First-principles data

Compound	Space group	Case	Functional	Remark	Result
Cu6ZnGe	P-6m2	-	LDA (VWN)	-	calculated electronic band gap 0.00 eV
CaAg2	Imma	+3% biaxial strain in the (010) plane	optB86b-vdW	-	D(E) averaged from about 0.2 eV below to about 0.2 eV above EF 0.358 states/eV per atom; E_strain 14.19 meV/atom; ⟨σ∥⟩ (tension positive) 3.320 GPa
TiRhCu2	P4/nmm	-	MACE-MPA-0 (machine-learned potential)	-	V/N 13.8 Å3/atom
SrLa2S2F4	I4/mmm	+0.5% biaxial strain in the (001) plane	r2SCAN+rVV10	-	E_strain 0.438 meV/atom; ⟨σ∥⟩ (tension positive) 0.777 GPa
RhZr2Mg	P4mm, no. 99	external pressure of 6 GPa	GGA-PBEsol	-	V/N 18.1 Å3/atom
Mg3SSe2	Immm	-2% biaxial strain in the (001) plane	GGA-PBEsol	without LO-TO splitting	highest-frequency Γ mode without LO–TO splitting 278 cm-1
MoW2TaAs4	Amm2, no. 38	in the unit cell of TaW2MoP4	HSE06	-	D(E) averaged from about 0.2 eV below to about 0.2 eV above EF 0.262 states/eV per atom
Ta6C5	C2/m, no. 12	-	optB86b-vdW	-	D(E) averaged from about 0.4 eV below to about 0.4 eV above EF 0.322 states/eV per atom
LuNaO2	R3m, no. 160	in the unit cell of NaScO2	SCAN	-	calculated direct band gap 4.673 eV
AuRu2Ti3	P4/mmm, no. 123	-	GGA-PBEsol	-	compression modulus 198 GPa
GaRb3P2O8	C2/m, no. 12	-	GGA-PBEsol	-	lowest Γ-point phonon frequency excluding acoustic modes (imaginary reported as negative) 53.31 cm-1; average high-frequency dielectric constant 2.944; long-wavelength index of refraction (isotropic average) 1.716
KS	Immm, no. 71	-	r²SCAN	-	V/N 32.7 Å3/atom